Computed values

Task: estimate the DFT-HSE06 result for a Ga<sub>Al</sub> center (8-fold site) in Hf-Ni-Al compound HfNi<sub>4</sub>Al<sub>3</sub> (space group No. 166) (1 in 12).
Answer: DOS within ~0.4 eV of E<sub>F</sub> 0.381 states/eV per atom

Q: What does DFT-r2SCAN give for NbTa<sub>3</sub>As<sub>4</sub>Se<sub>4</sub> (space group No. 5)?
A: The DOS within ~0.4 eV of E<sub>F</sub> is 0.480 states/eV per atom.